ferroelectric orthorhombic hafnium oxide, Ta_Hf center, charge -2, spin 1/2, about C1 symmetry, nucleus: O with 4 Hf at 2.13 to 2.25 Å, 3.67 Å from the atom with the most spin by HSE (remark: this charge is never the stable one; the electron may be partly the host's own) => ¹⁷O principal hyperfine coupling constant (smallest in magnitude) -3.71 MHz, intermediate-magnitude principal value of the ¹⁷O hyperfine tensor -3.81 MHz, largest-magnitude principal value of the ¹⁷O hyperfine tensor -7.90 MHz, core correction A1c to the ¹⁷O Fermi-contact hyperfine coupling 0.76 MHz